Computed values

Task: estimate the PBEsol + Landauer transport result for the Σ5 (310)[001] symmetric tilt GB in CsCl-type NiAl with Cu on Ni sites (segregant areal density 1.29 nm^-2) (remark: the same calculation in r2SCAN missed its lab check on pure metals' clean boundaries; may not be converged).
Answer: change in specific resistance relative to the clean grain boundary 0 fΩ m², specific resistance 0.556 fΩ m², average reflection probability R 35.9 % and areal Landauer conductance 0.6453 ×10¹⁵ S/m²

Q: What does LAK + Landauer transport give for B at the (10-13)[1-210] symmetric tilt grain boundary in hcp Ru (interstitial, 2.25 solute atoms per nm²) (remark: the same calculation in r2SCAN missed its lab check on pure metals' clean boundaries; may not be converged)?
A: The change in specific resistance relative to the clean grain boundary is 0.034 fΩ m², the specific resistance is 0.353 fΩ m², the average reflection probability R is 38.4 % and the areal Landauer conductance is 1.087 ×10¹⁵ S/m².

Task: estimate the LAK + Landauer transport result for the tungsten-containing [1-10] symmetric tilt boundary Σ11(332) in bcc molybdenum (dopant on Mo site, 1.07 dopant atoms/nm²) (remark: the same calculation in r2SCAN missed its lab check on pure metals' clean boundaries; the solute hardly binds there; the solute's site lies off the boundary plane; may not be converged).
Answer: change in specific resistance relative to the clean grain boundary 0.008 fΩ m², specific resistance 0.965 fΩ m², average reflection probability R 52.8 % and areal Landauer conductance 0.5467 ×10¹⁵ S/m²

Task: estimate the r2SCAN + Landauer transport result for Ni at the Σ5 (210)[001] symmetric tilt grain boundary in fcc Rh (dopant on Rh site, 6.19 dopant atoms/nm²) (remark: this method missed its lab check on pure metals' clean boundaries; the solute changed the boundary's structure; what a magnetic solute adds depends strongly on the functional; the functionals differ on the solute's moment; may not be converged).
Answer: change in specific resistance relative to the clean grain boundary 0.138 fΩ m², specific resistance 0.447 fΩ m², average reflection probability R 51.3 % and areal Landauer conductance 1.148 ×10¹⁵ S/m²

Task: estimate the PBEsol + Landauer transport result for S at the Σ13 (431)[-111] symmetric tilt grain boundary in fcc Cu (substituting for Cu, 1.02 solute atoms per nm²) (remark: the same calculation in r2SCAN missed its lab check on pure metals' clean boundaries; may not be converged).
Answer: change in specific resistance relative to the clean grain boundary 0.133 fΩ m², specific resistance 0.274 fΩ m², average reflection probability R 24.1 % and areal Landauer conductance 0.8791 ×10¹⁵ S/m²

Q: What does LAK + Landauer transport give for chlorine at an asymmetric Σ75 (3 -4 0)/(2 -11 10) grain boundary with a misorientation of 52.2° in CsCl-type RuAl (lowest configuration found in the search, areal density 3.0 solute atoms/nm²) (remark: the same calculation in r2SCAN missed its lab check on pure metals' clean boundaries; the solute changed the boundary's structure; a lower structure may exist)?
A: The change in specific resistance relative to the clean grain boundary is 0.73 fΩ m², the specific resistance is 2.14 fΩ m², the average electron reflection coefficient, incident from the (3 -4 0) grain is 74.3 %, the average electron reflection coefficient, incident from the (2 -11 10) grain is 74.4 % and the areal Landauer conductance is 0.3477 ×10¹⁵ S/m².